First-principles data

r2SCAN run on Mo2GeC (10-10) surface (space group P63/mmc, no. 194) finished: electron work function = 4.4 eV
PBEsol run on C49 TiSi2 (space group Cmcm), (021) surface finished: electron work function = 4.8 eV; vs lab value: TiSi2 (Fddd): work function = 3.95 eV